Computed values

Within r2SCAN, YScCr2B8 (Pmc21) is found to have a resistivity times mean free path along worst axis of 286 ×10⁻¹⁶ Ω m².